Computed values

We ran DFT-r2SCAN on interstitial C near the interface of SiO₂ with the polar 4H-SiC faces, (0001) and (000-1) (0.7 Å into the 4H-SiC from interface 2, the C face, (000-1), of 4H-SiC against SiO2, bonded to 1 C + 3 Si at charge +2, bonded to 1 C + 1 H + 2 Si at charge -2) (remark: one site in one model; the same calculation in HSE06 missed its lab check) and found that its transition level above valence band of 4H-SiC (+2/+1) is 0.12 eV and its transition level above valence band of 4H-SiC (+1/0) is 0.82 eV.